formula	symmetry	case	theory	result	experiment
Tm$_{3}$GeC	No. 63	-	r²SCAN	average volume per atom 20.8 Å³/atom	-
PbSc$_{2}$Te$_{4}$(100) surface	No. 12	-	r2SCAN+rVV10	valence band maximum below the vacuum level 4.29 eV	-
Bi2O2S	I4/mmm	-	r²SCAN	density ρ 9.03 g cm⁻³; energy above the convex hull of competing phases -25 meV/atom; cohesive energy E$_{c}$ 3.68 eV atom⁻¹	-
strontium zinc oxysulfide (SrZnOS)	No. 63	-	HSE06	average volume per atom 17.7 Å³/atom	-
Ba$_{3}$Sn$_{2}$O$_{7}$	No. 139	-	r2SCAN+rVV10	incompressibility 131 GPa	-
orthorhombic NaTaO3	Pnma	(101) surface	r²SCAN	valence band maximum below the vacuum level 5.58 eV	-
HfSe$_{5}$	No. 63	-	HSE06+D3	four-phonon scattering rate normalized to the total rate for heat-carrying phonons at room temperature (BTE at the HSE06 level) 9.8 %; mean free path above which phonons carry half of the heat at room temperature (Boltzmann transport, HSE06) 16.4 nm; κ$_{L}$/κ$_{L}$,bulk for a grain size of 50 nm (HSE06, 300 K) 69.8 %	-
Hf4TiC5	I4/m	-	r²SCAN	incompressibility 246 GPa	-
Dy$_{3}$CuO	No. 63	-	r²SCAN	modulus of elasticity in shear 43 GPa; Young's modulus E 111 GPa	-
AgInSnSe$_{4}$	No. 82	-	r2SCAN+rVV10	LTC in the direction of easiest heat flow at room temperature from the phonon Boltzmann equation at the r2SCAN level 2.03 W/(m·K)	-
Cs$_{2}$LiAl$_{3}$F$_{12}$	No. 166	-	r²SCAN	high-frequency dielectric constant ε$_{∞}$ (r2SCAN) 2.07	-
sillimanite (Al2SiO5)	Pnma	-	r2SCAN+rVV10	density ρ 3.26 g cm⁻³; energy above the convex hull of competing phases 17 meV/atom; cohesive energy E$_{c}$ 6.57 eV atom⁻¹	density = 3.25 g/cm³ (sillimanite, natural fibrous gem)